First-principles data

- hafnium silicate (I4_1/amd), vacancy on the silicon sublattice (VSi), charge -2, spin 1, about C2 symmetry, nucleus: Hf with 8 O at 2.05 to 2.27 Å, 2.05 Å from the atom with the most spin, mean of 2 alike: hybrid DFT (HSE06) (remark: this charge is never the stable one; the isotropic part lacks core polarization) isotropic hyperfine coupling constant of ¹⁷⁷Hf -4.22 MHz, axial hyperfine constant b of hafnium-177 with A∥ = a + 2b 1.35 MHz
- monoclinic HfO2 (P21/c), Cr on Hf's site, charge 0, spin 1, about C1 symmetry, nucleus: Hf with 7 O at 2.03 to 2.24 Å, 3.09 Å from the atom with the most spin: DD-PBE0 on HSE06 geometries (remark: hardly checked against measurements for such a metal; the isotropic part lacks core polarization) isotropic hyperfine coupling constant of ¹⁷⁷Hf 14.6 MHz, axial hyperfine constant b of hafnium-177 with A∥ = a + 2b 0.70 MHz
- HZO (Pc), gallium on the hafnium site (GaHf), polar orthorhombic phase, Hf and Zr in alternate (001) planes, charge +1, spin 1, about C1 symmetry, nucleus: Hf with 7 O at 2.02 to 2.23 Å, 3.76 Å from the atom with the most spin: r2SCAN on HSE06 geometries (remark: a lower, rearranged state exists; the isotropic part lacks core polarization) isotropic hyperfine coupling constant of ¹⁷⁷Hf -12.2 MHz, axial hyperfine constant b of hafnium-177 with A∥ = a + 2b -0.30 MHz